First-principles data

formula  case  method  remark  result
wurtzite AlN  zinc–zinc complex (Zn_Al–Zn_Al), charge 0, spin 1, about Cs symmetry, nucleus: Al with 4 N at 1.87 to 1.90 Å, 4.38 Å from the atom with the most spin, mean of 2 alike  HSE06  sensitive to the k-mesh  quadrupole coupling eQVzz/h of ²⁷Al 4.85 MHz; field-gradient asymmetry η 0.48; net spin on the atom (in its Voronoi cell) -0.003 electrons; net s spin on the atom (in its PAW sphere) -0.003 electrons; net p spin on the atom (in its PAW sphere) -0.004 electrons; net d spin on the atom (in its PAW sphere) 0.003 electrons
α-Al₂O₃  calcium–copper complex (Ca_Al–Cuᵢ), charge +1, spin 1/2, about C1 symmetry, nucleus: Al with 6 O at 1.81 to 2.01 Å and 1 Cu at 2.23 Å, 2.23 Å from the atom with the most spin  r2SCAN on HSE06 geometries  -  quadrupole coupling eQVzz/h of ²⁷Al -2.23 MHz; net spin on the atom (in its Voronoi cell) -0.003 electrons